formula  system  functional  remark  result
Ga on As's site near the interface of Al2O3 on As-terminated GaAs(001)  1.5 Å into the GaAs from interface 2, the lower As-terminated (001) face of GaAs against Al2O3, at a site bonded to 1 Al + 1 As + 2 Ga, Fermi level at the VBM of GaAs, against α-Ga and grey As  HSE06  one site in one model; includes a wider rearrangement of the stack; a hybrid's energy for a metal is a doubtful reference; not checked against measurements  defect formation energy E_f for q = 0 1.15 eV
a Si vacancy near the interface of SiO2 on Si0.5Ge0.5(001) strained to Si  0.9 Å into the Si0.5Ge0.5 from interface 1, at a site bonded to 1 Ge + 2 O + 1 Si, Fermi level at the VBM of Si0.5Ge0.5, against Si  HSE06  one site in one model; the defect moves or rebonds away from this site; not checked against measurements  defect formation energy E_f for q = -1 1.40 eV
SiH2CH3 adsorbed on Si-terminated NbSi2(10-12) precovered with 6.5 Br per nm²  1.53 nm² cell  r2SCAN+rVV10//rev-vdW-DF2  the same calculation in rev-vdW-DF2 missed its lab check on clean surfaces; the surface itself rearranges  formation energy relative to CH₄(g), SiH₄(g) and H₂(g) -0.02 eV; ΔΔE_ads vs. clean surface (positive = weaker binding) 0.87 eV
HCO on Cp-precovered Rh(111) (1.9 Cp/nm²)  surface cell area 1.57 nm²  optB88-vdW//rev-vdW-DF2  the same calculation in rev-vdW-DF2 missed its lab check on clean surfaces  formation energy relative to CH₄(g), H₂O(g) and H₂(g) 1.11 eV
CH₃CH₂O adsorbed on Ru(0001) precovered with 3.1 Me-amd per nm²  1.59 nm² cell, Me-amd: N,N'-dimethylacetamidinate  optB88-vdW//rev-vdW-DF2  the same calculation in rev-vdW-DF2 missed its lab check on clean surfaces  formation energy relative to CH₄(g), H₂O(g) and H₂(g) 1.39 eV
N on O's site near the interface of amorphous HfO2 on amorphous InGaZn4O7  4.0 Å into the amorphous InGaZn4O7 from interface 2, at a site bonded to 1 Ga + 2 Zn, Fermi level at the VBM of amorphous InGaZn4O7, against N2 molecules and O2 molecules  HSE06  one site in one model; includes a wider rearrangement of the stack; not converged with the cell's size; not checked against measurements  defect formation energy E_f for q = +4 -2.43 eV
Hf(CH3O)(MeCp) adsorbed on Hf/N-terminated HfN(100)  -  RPBE//rev-vdW-DF2  the same calculation in rev-vdW-DF2 missed its lab check  formation energy ΔE_f with respect to solid hafnium and gaseous CH₄, H₂O and H₂ 6.37 eV
interstitial O₂ molecule in a-InZnO with In:Zn = 1:1  at a site beside a void where it rests at charge 0 as a triplet O2 molecule, with O bonded to In at 2.58 Å, and O bonded to Zn at 2.19 Å, Fermi level at the conduction band minimum, against O2 gas  HSE06 (relaxed in HSE06)  a learned potential made the glass; not checked against measurements, and a related check on crystals missed; without dispersion; one site in one model; includes a lasting rearrangement of the glass  E^f (q = -1) 1.00 eV
Si-for-C substitution in the near-interface region of the Al₂O₃/4H-SiC(0001) stack  5.8 Å into the 4H-SiC from interface 2, the C face, (000-1), of 4H-SiC against Al2O3, at a site bonded to 4 Si, Fermi level at the VBM of 4H-SiC, against Si and graphite  HSE06  one site in one model; not checked against measurements  defect formation energy E_f for q = +2 3.82 eV; defect formation energy E_f for q = +1 3.59 eV; defect formation energy E_f for q = 0 3.91 eV
O vacancy near the o-Hf₀.₅Zr₀.₅O₂(100)/a-Al₂O₃ interface  5.8 Å into the orthorhombic Hf0.5Zr0.5O2 from interface 2, at a site bonded to 2 Hf + 1 Zr, Fermi level at the VBM of orthorhombic Hf0.5Zr0.5O2, against O2 molecules  r2SCAN  one site in one model; not checked against measurements  defect formation energy E_f for q = +2 0.43 eV; defect formation energy E_f for q = +1 3.37 eV; defect formation energy E_f for q = 0 6.75 eV
atomic H adsorbed on Ni/Si-terminated NiSi(111) precovered with 1.3 iPr-amd per nm²  1.54 nm² cell, iPr-amd: N,N'-diisopropylacetamidinate  optB88-vdW//rev-vdW-DF2  the same calculation in rev-vdW-DF2 missed its lab check on clean surfaces  E_f [reference species: H₂(g)] -0.58 eV
PFO on Pt(111)  -  RPBE//rev-vdW-DF2  the same calculation in rev-vdW-DF2 missed its lab check  ΔE_f [H₂O(g)/PH₃(g)/HF(g)/H₂(g) reference] -1.39 eV
CH₃CHI* on F-precovered Ir(111), 11.6 F nm⁻²  surface cell area 1.03 nm²  r2SCAN+rVV10//rev-vdW-DF2  the same calculation in rev-vdW-DF2 missed its lab check on clean surfaces  formation energy relative to CH₄(g), HI(g) and H₂(g) -1.06 eV
interstitial H near the interface of amorphous ZrO2 on amorphous Al2O3  0.3 Å into the amorphous Al2O3 from interface 2, bonded to 1 O at charge +1, bonded to 2 Zr at charge -1, Fermi level at the VBM of amorphous ZrO2, against H2 molecules  r2SCAN  one site in one model; not checked against measurements  defect formation energy E_f for q = -1 3.42 eV
CNH adsorbed on Al-terminated Ni2Al3(10-11)  -  r2SCAN+rVV10//rev-vdW-DF2  the same calculation in rev-vdW-DF2 missed its lab check  formation energy relative to CH₄(g), NH₃(g) and H₂(g) 1.52 eV
Si_i point defect near the SiO₂-on-Si₃N₄ interface  6.6 Å into the amorphous Si3N4 from interface 2, bonded to 4 N at charge +4, bonded to 1 H + 2 N + 1 Si at charge -2, Fermi level at the VBM of amorphous Si3N4, against Si  HISS  one site in one model; includes a wider rearrangement of the stack; the defect moves or rebonds away from this site; not converged with the cell's size; its depth differs with its charge; not checked against measurements  defect formation energy E_f for q = -2 7.83 eV